{"compound": "C25H20Cl4O8S4Si", "space_group": "I-4, tetragonal", "method": "DFT-HSE06", "calculated least direct gap [eV]": 4.11, "calculated band gap with spin-orbit coupling [eV]": 4.03}
{"compound": "Al4AuPdY2", "space_group": "Amm2, orthorhombic", "method": "DFT-r2SCAN", "nearest neighbours (Pd–Al) [Å]": 2.59, "nearest neighbours (Au–Al) [Å]": 2.63, "nearest neighbours (Y–Pd) [Å]": 2.90, "nearest neighbours (Y–Au) [Å]": 2.93}